CaCu3(P2O7)2 (P21/c) / r2SCAN+U / mean Bader basin volume (Ca) 13.1 Å³ / mean Bader basin volume (Cu) 9.0 Å³ / mean Bader basin volume (P) 2.8 Å³ / mean Bader basin volume (O) 13.9 Å³
SrIn4Sn4 (#137) / DFT-r2SCAN / mean Bader basin volume (Sr) 23.3 Å³ / mean Bader basin volume (In) 27.7 Å³ / mean Bader basin volume (Sn) 33.4 Å³
Ni5RuGa6 (#65) / DFT-r2SCAN / mean Bader basin volume (Ni) 12.1 Å³ / mean Bader basin volume (Ru) 16.3 Å³ / mean Bader basin volume (Ga) 11.7 Å³
Mg2Rh12As7 (P-6) / DFT-r2SCAN / mean Bader basin volume (Mg) 6.5 Å³ / mean Bader basin volume (Rh) 16.7 Å³ / mean Bader basin volume (As) 15.3 Å³
Sc2Ni (#12) / DFT-r2SCAN / mean Bader basin volume (Sc) 15.8 Å³ / mean Bader basin volume (Ni) 26.1 Å³
CaPd5Si (#123) / DFT-r2SCAN / mean Bader basin volume (Ca) 11.4 Å³ / mean Bader basin volume (Pd) 18.5 Å³ / mean Bader basin volume (Si) 10.0 Å³
Ni9O10 (#2) / r2SCAN+U / mean Bader basin volume (Ni) 8.2 Å³ / mean Bader basin volume (O) 10.5 Å³
K4CeAc3S8 (#166) / r2SCAN+rVV10 / mean Bader basin volume (K) 21.7 Å³ / mean Bader basin volume (Ce) 21.1 Å³ / mean Bader basin volume (Ac) 25.0 Å³ / mean Bader basin volume (S) 37.1 Å³
Pd14AuIn (#38) / DFT-r2SCAN / mean Bader basin volume (Pd) 15.3 Å³ / mean Bader basin volume (Au) 17.4 Å³ / mean Bader basin volume (In) 13.9 Å³
Rb2Li3GaS4 (#72) / DFT-r2SCAN / mean Bader basin volume (Rb) 28.0 Å³ / mean Bader basin volume (Li) 3.5 Å³ / mean Bader basin volume (Ga) 12.4 Å³ / mean Bader basin volume (S) 35.8 Å³
SrNiRhCu (#160) / DFT-r2SCAN / mean Bader basin volume (Sr) 20.2 Å³ / mean Bader basin volume (Ni) 17.9 Å³ / mean Bader basin volume (Rh) 23.1 Å³ / mean Bader basin volume (Cu) 17.3 Å³
Pb6In10S21 (#12) / DFT-r2SCAN / mean Bader basin volume (Pb) 23.7 Å³ / mean Bader basin volume (In) 15.4 Å³ / mean Bader basin volume (S) 26.3 Å³
Mg2PH (#166) / DFT-r2SCAN / mean Bader basin volume (Mg) 6.9 Å³ / mean Bader basin volume (P) 46.3 Å³ / mean Bader basin volume (H) 21.1 Å³
MnNi5Zn2 (#139) / DFT-r2SCAN / mean Bader basin volume (Mn) 10.2 Å³ / mean Bader basin volume (Ni) 11.8 Å³ / mean Bader basin volume (Zn) 11.1 Å³
La3Ir4Sn4 (#217) / DFT-r2SCAN / mean Bader basin volume (La) 25.0 Å³ / mean Bader basin volume (Ir) 23.6 Å³ / mean Bader basin volume (Sn) 23.4 Å³
VRh3Zn2 (#65) / DFT-r2SCAN / mean Bader basin volume (V) 8.9 Å³ / mean Bader basin volume (Rh) 16.6 Å³ / mean Bader basin volume (Zn) 10.8 Å³
LaPtCu2 (R3m) / DFT-r2SCAN / mean Bader basin volume (La) 22.2 Å³ / mean Bader basin volume (Pt) 24.4 Å³ / mean Bader basin volume (Cu) 15.6 Å³
La2MgTiO6 (#12) / DFT-r2SCAN / mean Bader basin volume (La) 17.6 Å³ / mean Bader basin volume (Mg) 4.4 Å³ / mean Bader basin volume (Ti) 6.6 Å³ / mean Bader basin volume (O) 12.6 Å³
Sr2MgAg4Sn3 (#115) / DFT-r2SCAN / mean Bader basin volume (Sr) 20.9 Å³ / mean Bader basin volume (Mg) 8.7 Å³ / mean Bader basin volume (Ag) 27.6 Å³ / mean Bader basin volume (Sn) 30.1 Å³
RhPt6Cu (P4/mmm) / DFT-r2SCAN / mean Bader basin volume (Rh) 13.3 Å³ / mean Bader basin volume (Pt) 15.7 Å³ / mean Bader basin volume (Cu) 10.0 Å³
Fe2CoAlC (#123) / DFT-r2SCAN / mean Bader basin volume (Fe) 12.2 Å³ / mean Bader basin volume (Co) 12.4 Å³ / mean Bader basin volume (Al) 8.8 Å³ / mean Bader basin volume (C) 8.4 Å³
Sc4Pt2In (#194) / DFT-r2SCAN / mean Bader basin volume (Sc) 11.8 Å³ / mean Bader basin volume (Pt) 30.2 Å³ / mean Bader basin volume (In) 33.9 Å³
ordered Ba1.5Sr0.5GeO4 (#164) / DFT-r2SCAN / mean Bader basin volume (Ba) 25.0 Å³ / mean Bader basin volume (Sr) 15.1 Å³ / mean Bader basin volume (Ge) 7.9 Å³ / mean Bader basin volume (O) 16.4 Å³
Sr2GaSi (#11) / DFT-r2SCAN / mean Bader basin volume (Sr) 22.3 Å³ / mean Bader basin volume (Ga) 35.2 Å³ / mean Bader basin volume (Si) 37.9 Å³
Ti3ZnN (#194) / DFT-r2SCAN / mean Bader basin volume (Ti) 11.7 Å³ / mean Bader basin volume (Zn) 22.4 Å³ / mean Bader basin volume (N) 10.6 Å³
Na3AsF6 (P21/c) / DFT-r2SCAN / mean Bader basin volume (Na) 8.3 Å³ / mean Bader basin volume (As) 10.8 Å³ / mean Bader basin volume (F) 15.9 Å³
Cs2Er2US6 (#12) / r2SCAN+rVV10 / mean Bader basin volume (Cs) 37.1 Å³ / mean Bader basin volume (Er) 14.9 Å³ / mean Bader basin volume (U) 19.6 Å³ / mean Bader basin volume (S) 32.7 Å³
Li2MnSnCl6 (#146) / r2SCAN+U / mean Bader basin volume (Li) 3.8 Å³ / mean Bader basin volume (Mn) 11.7 Å³ / mean Bader basin volume (Sn) 22.4 Å³ / mean Bader basin volume (Cl) 30.7 Å³
MgAgGa (#187) / DFT-r2SCAN / mean Bader basin volume (Mg) 6.4 Å³ / mean Bader basin volume (Ag) 24.9 Å³ / mean Bader basin volume (Ga) 22.8 Å³
Ca3MnN3 (#176) / DFT-r2SCAN / mean Bader basin volume (Ca) 13.4 Å³ / mean Bader basin volume (Mn) 14.7 Å³ / mean Bader basin volume (N) 18.8 Å³
AuInAs2 (#10) / DFT-r2SCAN / mean Bader basin volume (Au) 23.2 Å³ / mean Bader basin volume (In) 22.0 Å³ / mean Bader basin volume (As) 22.2 Å³
Ti2OsPtSb2 (I-42d) / DFT-r2SCAN / mean Bader basin volume (Ti) 10.9 Å³ / mean Bader basin volume (Os) 24.4 Å³ / mean Bader basin volume (Pt) 25.0 Å³ / mean Bader basin volume (Sb) 23.0 Å³